Computed values

- Li6NBr2Cl (I4/m): r2SCAN shifted to the HSE06 gap long-wavelength index of refraction 1.84, ε_inf 3.40, index of refraction at 589 nm 1.90, double refraction at long wavelengths 0.002, birefringence at 589 nm 0.006, V-number 20
- rhombohedral Na₃Sc₃NpSe₈ (sodium scandium neptunium selenide) (R3̄m): r2SCAN+rVV10 size of the spin moment per neptunium atom with spin-orbit interaction included 2.87 Bohr magnetons